Calculated properties

Crystal, Symmetry, System, Theory, Remark, Result
gaseous P(OMe)2, -, name: dimethoxophosphorus, ωB97M-V//ωB97X-D3(BJ), -, E(cation//cation) − E(cation//neutral) -1.13 eV; E(anion//anion) − E(anion//neutral) -0.28 eV
Si, Fd-3m, "recoiling Si atom, bonded to 4 Si, 144-atom cell at 0 K, kicked along [-1 -0.32 -0.49], 54° from pointing at a bonded neighbour, on a line that passes 0.6 Å from the Si atom 4.5 Å ahead", r2SCAN molecular dynamics, -, maximum PKA displacement at a recoil energy of 17.2 eV 4.97 Å
"dried amorphous SiO2, with strained, exposed Si and 1.4 free OH per nm²", -, "reaction Hf(NEtMe)4 → Hf(NEtMe)3* + NEtMe* (with further changes of bonds, opening one of the surface's Si-O bonds; Hf(NEtMe)4 = tetrakis(ethylmethylamido)hafnium), 1.45 nm² cell, gas at 10 Pa", transition-state theory on HSE06-D3(BJ)//r2SCAN+rVV10, r2SCAN+rVV10 missed its lab check on sticking probabilities; a higher saddle may lie on the way; an upper limit; no saddle was found; one patch of a glass that a learned potential made; the slab has a lower form, log10 of the reactive sticking probability at 250 °C 0.0
restructured clean m-HfO2(001) after adsorption of 5.7 HBr molecules per nm², -, "removal of one surface atom as H2O(g), periodic surface cell, 1.05 nm² in area", rev-vdW-DF2//r2SCAN+rVV10, "not checked against measurements; a rebuilt layer, which a real surface needn't reach; an upper bound", "energy cost of removal at the easiest site found, with any ligands abstracted from the surface 1.00 eV"
clean copper (111) surface, -, "full inhibitor layer of pyridine (bound by pyridine → C5H4N* + ½ H2), 4.7 molecules per nm² in a 1.48 nm² surface cell", r2SCAN+rVV10, this method missed its lab check on layers' densities and losses; the full layer is unfavourable at 200 °C and 100 Pa, mean reaction energy per molecule -0.34 eV; re-adsorption reaction energy of the least strongly bound molecule -0.23 eV
"La-substituted rutile TiO2 with interstitial hydrogen (16-f.u. supercell, 1 La_Ti, 1 H_i)", -, "energetically most favorable arrangement found, stress-free (P1), referred to the ideal rutile cell with a ≤ b", GGA-PBEsol, "not checked against measurements; the rutile cell is partly reconstructed; the rutile cell can't hold a distortion that may lower it; the cell is polar, so this may be a frozen ferroelectric's response; undoped rutile TiO2 comes out much too soft; includes local shifts around the defects", P_ion (formal charges) 11.8 μC cm⁻²
unsupported (101) nanosheet comprising 6 cationic layers of t-HfO2 (P42/nmc), -, "indexed on a 3.6 × 3.6 × 5.2 Å cell, 1×2 cell, bare, doped with 2 Al for Hf and 1 O vacancy per 89 Å² cell, dopants in the second cation layer", r2SCAN on r2SCAN+rVV10 geometries, not checked against measurements; the doped film is only metastable, Al solution energy referenced to α-Al2O3 and m-HfO2 0.220 eV per Al; change in E_vac(dopant side) − E_vac(far side) due to doping -0.80 eV
a-SiO_x with x = 1.75 (simulation cell: Si40O70), -, "reaction Si-O + H2O → Si-OH + H-O of one molecule with one Si-O bond, lowest identified by screening such bonds", PBE0-D3(BJ) on r2SCAN+rVV10 geometries, "barely checked against measurements; the glass is a bond-switching model; probably about 0.2 eV too low, to judge by coupled cluster on molecules", saddle-point energy (isolated molecule + pristine glass taken as zero) 0.40 eV